First-principles data

Calculations on a native Ge interstitial (Ge_i) in α-quartz GeO2 (space group No. 152) (in the growth regime where the defect forms most readily) with r2SCAN with HSE06 band edges (remark: further charges may be stable) yield a formation energy with Fermi level at valence band top (charge +4) of -6.88 eV, a formation energy with Fermi level at valence band top (charge +3) of -5.20 eV, a formation energy with Fermi level at valence band top (charge +2) of -4.14 eV and a formation energy with Fermi level at valence band top (charge 0) of 3.40 eV.
Calculations on the (10-1) surface plane of Sr2ZnBiP (strontium zinc bismuth phosphide) (space group No. 11) (Bi-terminated, with Sr beneath, from the bulk band edges) with r2SCAN+rVV10 yield an electron affinity of 2.8 eV.
Calculations on one copper and one lanthanum atom with their lattice sites swapped in La2Cu(SeO3)4 (space group No. 14) (charge: 0) with DFT (r2SCAN) yield an energy to exchange two nearby atoms of 3.17 eV.
Calculations on the (101) surface plane of DyCoC (dysprosium cobalt carbide) (space group No. 131) (terminated by a half layer of Co, with Dy beneath) with DFT (r2SCAN) (remark: 4f moments left out) yield a moment within spheres of topmost atoms (Co) of 1.62 μB.
Calculations on a N-on-Ga antisite defect (NGa) in Ga2AlN3 (gallium aluminum nitride) (space group No. 44) with r2SCAN with HSE06 band edges yield a zero phonon line (hole capture at charge 0) of 2.20 eV, a relaxation energy (hole capture at charge 0) of 0.47 eV, a mean phonon energy (hole capture at charge 0) of 73 meV, a lower bound on the Huang Rhys factor (hole capture at charge 0) of 6.5, a classical barrier to nonradiative capture (hole capture at charge 0) of 1.58 eV and an emission peak if radiative (hole capture at charge 0) of 1.73 eV.
Calculations on a random solid solution of Sr0.905Ba0.095TiO3 (space group No. 221) with hybrid DFT (HSE06) yield a calculated band gap of 3.5 eV.
Calculations on a Cl dopant on an O site (ClO) in CsAgO (cesium silver oxide) (space group No. 139) (in the growth regime where the defect forms most readily) with r2SCAN+rVV10 with HSE06 band edges yield a formation energy with Fermi level at valence band top (charge +1) of 1.18 eV.
With DFT (r2SCAN), we obtain for the (111) surface plane of Ba4YSbO8 (space group No. 65) (O-terminated, with 2 Ba beneath) an empty surface states below conduction bottom of 0.64 eV and a tensile surface stress averaged over directions of 0.6 N/m.